DFT results

| Formula | Space group | Theory | Result |
|---|---|---|---|
| orthorhombic AuAlTe2 | Ibam | hybrid DFT (HSE06) | theoretical band gap 1.41 eV |
| monoclinic Pb2S5 | C2 | hybrid DFT (HSE06) | theoretical band gap 1.82 eV |
| Ag2Be5S6 | P-4m2 | hybrid DFT (HSE06) | magnetic moment 0.00 μB/atom |
| tetragonal Rh5SnSi2 | I4/mcm | DFT-PBEsol | volume 14.1 Å³/atom |